DFT results

InGaS2 (Pmn21) by PET-OMAD-S (machine-learned potential) (remark: without LO-TO splitting) => highest zone-center phonon 352 cm-1
Sr2Au3Ge (R-3m) by DFT-HSE06 (remark: without LO-TO splitting) => highest zone-center phonon 144 cm-1
HfTiCu (I4mm), -1.5% uniaxial strain along [100] by DFT-r2SCAN (remark: without LO-TO splitting) => highest zone-center phonon 246 cm-1
cristobalite-like GeSe2 (#122) by DFT-PBEsol (remark: without LO-TO splitting) => highest zone-center phonon 290 cm-1